First-principles data

1. tetragonal CuSb₃V₂ (space group P-4m2, tetragonal), 121Sb Mössbauer spectroscopy: r2SCAN average Mössbauer isomer shift (IS) referenced to InSb 0.59 mm/s
2. monoclinic OsRuSb₄ (space group P2/m, monoclinic), 121Sb Mössbauer spectroscopy: r2SCAN average Mössbauer isomer shift (IS) referenced to InSb 0.19 mm/s